Rb₂Na₂Cd₂Te₃Se (Pm) by hybrid DFT (HSE06) (remark: doubtful: it includes the strain energy of another functional's geometry) → energy of mixing from RbNaCdTe2 and RbNaCdSe2 in the P2/m structure 2.500 meV/atom